| crystal | system | method | remark | initial-state In 1s binding energy relative to the average for indium in the defect-free film [eV] | initial-state contribution to the In 1s binding energy shift, referenced to the same atom with no defect present [eV] |
|---|---|---|---|---|---|
| a-InGaZnO4 at a low density of 5.53 g/cm³ | In atom (with a share of the trapped electrons; neighbours O at 2.11, 2.12 and 2.13 Å; nearest metal In at 2.68 Å; 2.64 Å from the defect) at an O vacancy holding one H (charge -1; as H on metal; the missing O was bonded to 1 In, 1 Ga and 1 Zn; nearest metals Ga at 1.8 Å, Zn at 1.9 Å, In at 2.6 Å, Ga at 2.8 Å and Ga at 3.4 Å) | r2SCAN | not checked against measurements; a learned potential made the glass; metals trap two of the electrons, and in HSE06 such forms are almost never as stable as charge +1; without the cell's charged background, about 0.2 eV higher per unit of positive charge; with the core hole its sign may differ | 0.57 | 0.34 |